At the r2SCAN+rVV10 level, the etch step (*O)2SiF2 + HF(g) + H2O(g) → (*O)SiF3 + *OH + H2O(g) (HF breaking the Si-O back bond, with H2O as the proton's relay; once the site has reacted with 1 HF) on α-cristobalite SiO2(101) with 4.9 NH2 per 100 Å² (supercell cross-section 1.63 nm²) (remark: not checked against measurements; the surface is metastable, as it has a lower form) shows an E(slab with both reactants co-adsorbed) − E(slab) − ΣE(isolated molecules) of -1.34 eV, an energy of reaction for infinitely separated reactants and products of -0.32 eV, a ΔE_rxn (separated reactants → separated products, best site found) of -0.50 eV and an energy of the adsorbed products relative to the separated reactants of -1.01 eV.
According to rev-vdW-DF2//r2SCAN+rVV10, the etch step (*N)2SiF2 + HF(g) + HF(g) → (*N)SiF3 + *NH + HF(g) (HF breaking the Si-N back bond, with a second HF as the proton's relay; once the site has reacted with 1 HF) on β-Si3N4(10-10) surface with 4.5 NH2 groups and 4.5 NH groups per nm² (supercell cross-section 1.32 nm²) (remark: not checked against measurements; a proton is already shared or passed in the adsorbed state) has an E(slab with both reactants co-adsorbed) − E(slab) − ΣE(isolated molecules) of -1.85 eV.